Calculated properties

- In5N2PAs2 (No. 160): PET-OMAD-S (machine-learned potential) formation energy 0.07 eV per atom